[HISS] rutile SnO2 (P42/mnm), Os_Sn, spin state with total moment 3 μB for defect charge +1 and 2 μB for defect charge 0 (remark: such values missed their lab check): vertical optical emission energy, conduction band to defect, charge +1 before capture = 0.64 eV, vertical optical transition energy for electron ionization at q = 0 = 2.19 eV, vertical luminescence energy for valence-band hole capture, initial defect charge 0 = 1.86 eV, vertical photoionization energy for hole emission from charge state +1 = 3.41 eV
[DFT-r2SCAN] beta-Ga2O3, Hf_Ga–V_Ga pair, first Ga site 4-coordinate by O, mean 1.84 Å, second Ga site 4-coordinate by O, mean 1.84 Å, spin-only moments 1 μB (charge -1) and 0 μB (charge -2), charge -2 in a higher-lying local minimum (remark: it has rearranged away from the named sites; one charge is never the lowest (negative U); the host also self-traps holes; such energies were too low in their lab check): vertical luminescence energy for valence-band hole capture, initial defect charge -2 = 0.63 eV, vertical photoionization energy for hole emission from charge state -1 = 2.53 eV
[DFT-HSE06] α-GaN, Li_Ga–Zn_Ga pair, spin state with total moment 1 μB for defect charge -2 and 0 μB for defect charge -3 (remark: the pair isn't bound at some charges; such energies were too low in their lab check): vertical optical emission energy, conduction band to defect, charge -2 before capture = 0.48 eV, vertical optical transition energy for electron ionization at q = -3 = 1.83 eV, vertical luminescence energy for valence-band hole capture, initial defect charge -3 = 1.38 eV, vertical photoionization energy for hole emission from charge state -2 = 2.73 eV
[DFT-r2SCAN] m-HfO2, Si_Hf–Si_Hf pair, spin state with total moment 1 μB for defect charge -1 and 0 μB for defect charge -2 (remark: one charge is never the lowest (negative U); the host also self-traps holes; such energies were too low in their lab check): vertical luminescence energy for valence-band hole capture, initial defect charge -2 = 2.85 eV
[HISS] m-ZrO2, As_O, oxygen site having 3 zirconium neighbours, mean distance 2.09 Å, excess of spin-up over spin-down worth 1 μB at charge +6 and 0 μB at charge +5, charge +5 relaxed to a metastable form (remark: it has rearranged away from the named sites; one charge is never the lowest (negative U); an unsure charge correction; such values missed their lab check): vertical optical emission energy, conduction band to defect, charge +6 before capture = 2.85 eV, vertical optical transition energy for electron ionization at q = +5 = 6.04 eV